Computed values

## Ni6Zn5Ge in Immm
r²SCAN results
C_abs/V of a small sphere in water (400–700 nm): 24 μm²/μm³
C_abs/V of a small sphere in water (700–1350 nm): 5.8 μm²/μm³

## BaNiSn2Ge in I4mm
r²SCAN results
electronic DOS at the Fermi energy: 0.34 per eV per atom

## Sr3(SeO3)2I2 in C2
r²SCAN results
E above hull: 0.0 meV/atom
E_coh: 4.37 eV atom⁻¹
density: 4.57 g/cm^3
SOC-corrected formation energy: -2.055 eV atom⁻¹

## Rh3Ir4Pt2 in C2/m
r²SCAN results
average volume per atom: 14 Å3/atom